Calculated properties

[HSE06] Na5H4F (R-3m, no. 166), (0001) plane strained biaxially by +1%: computed band gap = 4.8 eV
[rev-vdW-DF2] InGeTe3 (R-3), -3% biaxial strain in the (0001) plane (remark: doubtful: the gap is so narrow that the bands may be crossed or inverted): computed band gap = 0.1 eV
[GGA-PBEsol] Li2HgSnS2Te2 (C2, no. 5), applied [010]–[001] shear of +1.8%: computed band gap = 1.0 eV
[HSE06] Zr6RuCd2 (P-62m, no. 189): computed band gap = 0.0 eV
[HSE06] Ti4Mo (I4/m), +1.5% uniaxial strain along [100]: computed band gap = 0.0 eV
[HSE06] TiBi (Pm-3m, no. 221): computed band gap = 0.0 eV
[HSEsol] ordered ZrTaTe0.25Se0.75 (I4mm, no. 107): computed band gap = 0.0 eV
[LDA] La2Se2HF (P-6m2, no. 187): computed band gap = 1.6 eV
[HSE06] TaAs2 (tantalum diarsenide) (C2/m, no. 12), (001) plane strained biaxially by -1%: computed band gap = 0.0 eV
[GGA-PBEsol] ZrPt2Mg (P42/mmc, no. 131): computed band gap = 0.0 eV
[HSE06] Cs2ReF6 (cesium hexafluororhenate(IV)) (P-3m1, no. 164): computed band gap = 4.2 eV
[r²SCAN] NbPt3 (Pm-3m, no. 221), [001] axis strained uniaxially by +0.75%: computed band gap = 0.0 eV
[HSE06+D3(BJ)] C4H5NO4Se (P-1, no. 2), [010] axis strained uniaxially by +1.6%: computed band gap = 4.7 eV
[AM05] Bi6Se5 (C2/m): computed band gap = 0.0 eV
[r2SCAN+rVV10] Ba2FeTaO6 (barium iron tantalate) (P4/mmm, no. 123), (001) plane strained biaxially by +1.6% (remark: not the ground state): computed band gap = 0.0 eV
[revTPSS] Bi2Te3O10 (C2/c, no. 15), (001) plane strained biaxially by -0.75%: computed band gap = 2.8 eV